First-principles data

Formula & Symmetry & Case & Theory & Result \\
\hline
rhombohedral In$_{4}$Ba$_{3}$O$_{9}$ & R$\bar{3}$, rhombohedral & - & evGW0@r2SCAN & computed energy gap 3.12 eV \\
trigonal Ag$_{2}$PbSe$_{2}$ & P$\bar{3}$m1, trigonal & - & HSE06 & computed smallest direct gap 0.993 eV \\
triclinic AuCs$_{3}$F$_{6}$ & P$\bar{1}$, triclinic & under an applied pressure of 4 GPa & PBEsol & minimum optical phonon frequency ω$_{min}$ at the Γ point (imaginary modes negative) 38.15 cm^-1 \\
monoclinic Al$_{2}$ScYN$_{4}$ & C2/m, monoclinic & biaxial ε$_{∥}$ = -1.2%, (010) plane & HSE06 & computed energy gap 1.82 eV \\